Crystal & System & Theory & Remark & Cl-Al distance at the transition state (a bond that the reaction forms) [Å] & Ge-F distance at the transition state (a bond that the reaction forms) [Å] & Ge-Cl distance at the transition state (a bond that the reaction breaks) [Å] & F-Al distance at the transition state (a bond that the reaction breaks) [Å] & Lower bound on the transition state's imaginary frequency [cm-1] \\
\hline
amorphous AlOF & ligand transfer F* + GeCl4 → Cl* + GeFCl3, which hands Cl to a top Al atom (originally bonded to 4 F and 2 O), 1.39 nm² cell & r2SCAN+rVV10 & one site of one small amorphous model; the starting site has a lower form & 2.78 & 1.91 & 2.52 & 3.62 & 60 \\